Simulation summary

Compound	Space group	Functional	Bulk modulus B_0 [GPa]
Cs2AgCl	Cmcm	LDA	15
Al₂As₅In₃	Imm2	PBEsol	62
F₈MgO₂TaV	Cm	rVV10	26
Na2In4I3Cl3	C2	PBEsol	18
Mo₃Ta	P4/mmm	PBEsol	264
BrHISc	R3m	LDA	37
AlMgRh₂	P4/mmm	HISS	170
LiIrSe2	R-3m	MACE-MPA-0 (machine-learned potential)	57
AlCuIrMg	F4̄3m	rev-vdW-DF2	143
Au₃RhV₄	I4/mmm	PBEsol	221
CSe₂TaW	P3m1	HSE06+D3(BJ)	99
Bi₂Ca₃Se₆	R3̄m	rVV10	42
LiSnGaF6	P312	PBEsol	63
Ti2PtPdCu2Al2	P-4m2	PBEsol	170
As₄BeMgSi₂	I4̄	LDA	75
Ge₄S₂SeTe	Cm	MACE-MPA-0 (machine-learned potential)	35